compound & symmetry & method & IPA optical dielectric constant & spread in the absorption edge across light polarizations [eV] \\
\hline
CsLuCdTe2Se & Cmcm & r2SCAN+rVV10 with independent particles and r2SCAN+rVV10's gap & 6.57 & 0.58 \\